DFT results

[anisotropic Eliashberg theory in r2SCAN] cubic intermetallic Pd3PtIn4 (space group Im-3m): T_c (anisotropic Eliashberg, r2SCAN) = 2.1 K
[HSE06] orthorhombic Cd3TeSe2 (space group Fdd2): calculated minimum direct energy gap = 1.44 eV
[r2SCAN] monoclinic intermetallic Na2ZnIn3 (space group Cm): shear modulus G = 14 GPa, Young's modulus = 36 GPa
[r2SCAN+rVV10] Tl2Ge2O7 (space group Fd-3m): calculated electronic band gap = 0.41 eV